{"formula": "AlN", "case": "titanium-silicon pair (Ti_Al–Si_Al), charge +1, spin 1/2, about C1 symmetry, nucleus: Al with 4 N at 1.88 to 1.90 Å, 3.02 Å from the atom with the most spin", "xc": "PBEsol on HSE06 geometries", "remark": "the isotropic part lacks core polarization", "²⁷Al isotropic hyperfine coupling constant [MHz]": 19.9, "²⁷Al anisotropic hyperfine constant b (A∥ = a + 2b) [MHz]": 0.58}